{"compound": "TaW3Mo2", "space_group": "Amm2", "system": "+4.5% shear strain between [100] and [001]", "method": "DFT (r2SCAN)", "density of states within about 0.2 eV of the Fermi level [states/eV per atom]": 0.406, "energy relative to the unstrained cell [meV/atom]": 12.91, "shear stress [GPa]": 5.621}
{"compound": "InAl₃As₄", "space_group": "Amm2", "method": "DFT-LDA", "remark": "doubtful: it includes the strain energy of another functional's geometry", "formation energy [eV/atom]": -0.4}
{"compound": "RuNi2Sn", "space_group": "Fm-3m", "method": "MACE-MPA-0 (machine-learned potential)", "volume [Å³/atom]": 14}
{"compound": "LiPb₂ReO₆", "space_group": "Fm3̄m", "method": "DFT (PBEsol)", "lowest optical phonon at the zone centre (negative if imaginary) [cm⁻¹]": -148.4}
{"compound": "cubic barium zirconium oxide", "system": "+1.5% equibiaxial strain in (001)", "method": "RPBE", "energy relative to the unstrained cell [meV/atom]": 6.010, "mean in-plane stress, positive in tension [GPa]": 4.148}
{"compound": "Pd6SnGeSi", "space_group": "P-6", "method": "MACE-MPA-0 (machine-learned potential)", "shear modulus (Hill average) [GPa]": 38.09, "Young's modulus (Hill average) [GPa]": 104.6, "elastic constant C11 [GPa]": 190.3, "elastic constant C12 [GPa]": 115.7, "elastic constant C13 [GPa]": 122.4, "elastic constant C33 [GPa]": 145.4}
{"compound": "Sn₂VSe₆", "system": "isolated sheet, biaxial strain ε∥ = +0.75%", "method": "MACE-MPA-0 (machine-learned potential)", "energy relative to the unstrained cell [meV/atom]": 0.880, "mean in-plane stress, positive in tension [N/m]": 0.441}
{"compound": "Rb₂BrI", "space_group": "P4/mmm", "method": "DFT (PBEsol)", "density [g/cm³]": 3.505, "mean distance to the nearest neighbour [Å]": 3.550, "lattice constant a [Å]": 5.020, "lattice constant c [Å]": 7.101, "mean distance from the Rb site to its 6 nearest neighbours [Å]": 3.550}
{"compound": "AgAsO₃", "space_group": "R3m", "method": "WC", "calculated band gap [eV]": 0.0}
{"compound": "MnNiSb2", "space_group": "P-3m1", "method": "DFT (PBE)", "remark": "not the ground state", "density of states within about 0.2 eV of the Fermi level [states/eV per atom]": 0.726, "spin polarisation near the Fermi level [%]": -35.53, "largest spin moment on one atom [μB]": 2.963}
{"compound": "Mg2SSe", "space_group": "P-4m2", "method": "DFT (PBEsol)", "elastic constant C33 [GPa]": 63.87, "elastic constant C44 [GPa]": 24.51, "Poisson's ratio (Hill average)": 0.359, "longitudinal speed of sound in a polycrystal [km/s]": 5.239, "transverse speed of sound in a polycrystal [km/s]": 2.457, "elastic Debye temperature [K]": 284.4}
{"compound": "CoAg", "space_group": "Cmmm", "method": "DFT-LDA", "net magnetic moment [μB/atom]": 0.8}
{"compound": "YScAlN3", "space_group": "P3m1", "method": "DFT (r2SCAN)", "volume [Å³/atom]": 11}
{"compound": "Zn2SeTe", "space_group": "P3m1", "experiment": "ZnSe0.5Te0.5 (alloy, F-43m): band gap = 2.3 eV", "method": "HSE06@PBE", "calculated band gap [eV]": 1.2}
{"compound": "NbTaCo₆", "space_group": "P4/mmm", "method": "WC", "density of states within about 0.2 eV of the Fermi level [states/eV per atom]": 0.858}
{"compound": "L11 NiCu", "space_group": "R-3m", "system": "-1% biaxial strain in the (0001) plane", "method": "EAM (force field)", "volume [Å³/atom]": 11}